MS2 gives LaRuZn4 (F-43m) a V/N of 16 Å3/atom.
DFT-r2SCAN predicts that IrNi5 (P-62m) has a V/N of 11 Å3/atom.